Computed values

| Formula | Symmetry | Case | Theory | Remark | Result |
|---|---|---|---|---|---|
| Re₃As₇ | Im3̄m, No. 229 | - | revTPSS | - | mean density of states in a window of roughly ±0.4 eV centred on EF 0.482 states/eV per atom |
| BaRh₂Ge₂ (101) surface | I4/mmm, No. 139 | 7.9 Å slab | HISS | doubtful: it includes the strain energy of another functional's geometry | surface formation energy 1.29 J/m² |
| Cu₂GeSTe₂ (100) surface | Imm2, No. 44 | 4.2 Å slab | r2SCAN+SOC | - | computed E_gap 0.95 eV |
| MgLu₂Ge₂ | P4/mbm, No. 127 | - | AM05 | - | mean density of states in a window of roughly ±0.4 eV centred on EF 0.300 states/eV per atom |
| L12 CrCo₃ | - | - | MACE-MPA-0 (machine-learned potential) | - | G_VRH 122.6 GPa; isotropic Young's modulus in the Voigt–Reuss–Hill (VRH) scheme 304.9 GPa; stiffness matrix element C11 310.7 GPa; stiffness matrix element C12 141.7 GPa; stiffness matrix element C44 157.3 GPa; isotropic Poisson ratio (VRH) 0.243 |
| TaMnGe (101̄0) surface | P6̄2m, No. 189 | 11.1 Å slab | r²SCAN | doubtful | vacuum work function 4.22 eV |
| RhTaO₄ | P2/c, No. 13 | neutral Cu interstitial defect, pure-element reservoirs, 48-atom supercell | OFR2 | doubtful: it includes the strain energy of another functional's geometry | formation energy 3.26 eV |
| AgCd₂AlO₄ (100) surface | I4̄2m, No. 121 | 10.1 Å slab | MACE-MPA-0 (machine-learned potential) | - | surface formation energy 1.02 J/m² |
| Nb₂NiGe₂ (001) surface | C2/m, No. 12 | 8.2 Å slab | r²SCAN | - | mean NN distance 2.466 Å; extent of the slab's atomic coordinates along the surface normal 6.771 Å; shortest interatomic distance d_min 2.297 Å |
| NaAuO2 | Cmcm | (100) surface, 9.0 Å film | HSE06 | - | surface formation energy 0.21 J/m² |
| thortveitite-type Sc₂Si₂O₇ | - | As-for-Si substitution, site fraction 1/8 | r²SCAN | - | substitutional energy 7.34 eV |
| Ti₃GeC | Cmcm, No. 63 | - | r²SCAN | - | mean density of states in a window of roughly ±0.2 eV centred on EF 0.594 states/eV per atom |
| CaIn2SnO6 | R3 | neutral H interstitial, 30-atom cell, from the pure elements | PET-MAD-S 1.6 (machine-learned potential) | - | formation energy 0.79 eV |
| layered hexagonal MgMoN₂ | - | Mn-for-Mg substitution, 5.56% Mn doping | B3LYP | - | computed widest gap in the density of states around EF 1.618 eV; computed highest occupied to lowest unoccupied eigenvalue gap 1.618 eV; total spin moment ms of the cell 5 Bohr magnetons; maximum site-projected spin moment 4.224 Bohr magnetons |
| CdZnSSe | R3m | neutral Se vacancy (site 3 of 4), 48-atom cell, from the pure elements | r²SCAN | - | formation energy 2.26 eV |
| CaY₃Pt₈ | P3m1, No. 156 | Ni-for-Pt substitution (site 2 of 4), site fraction 1/24 | SevenNet-0 (machine-learned potential) | - | substitutional energy 0.82 eV |